Computed values

rhombohedral Cu2Hf5S12 (space group R-3m)
functional: r2SCAN
formation energy: -1.46 eV/atom

MgAlH5 (space group C2/c)
functional: r2SCAN
formation energy: -0.13 eV/atom

TmAlO3 (space group P63/mmc)
functional: r2SCAN
formation energy: -3.62 eV/atom

rhombohedral La2Ir3Pt (space group R-3m)
functional: r2SCAN
formation energy: -0.87 eV/atom